Task: estimate the r2SCAN result for a Si dangling bond (backed by two Si and one O) near the interface of HfSiO4 on Si(001) (0.6 Å into the Si from interface 2, the lower (001) face of Si against HfSiO4, total charge 0, reaction: Si-H → bare Si + H on a nearby anion) (remark: one path at one site in one model; the same calculation in HSE06 missed its lab check).
Answer: forward activation energy 2.45 eV, reverse energy barrier 0.55 eV and ΔE_rxn 1.90 eV

Q: What does r2SCAN give for a silicon dangling bond back-bonded to three oxygen atoms near the interface of SiO2 with Si0.5Ge0.5(001) coherently strained to Si (3.6 Å into the amorphous SiO2 from interface 2, total charge 0, reaction: Si-F + H2O → Si-OH + HF) (remark: one path at one site in one model; not checked against measurements)?
A: The forward activation energy is 1.27 eV.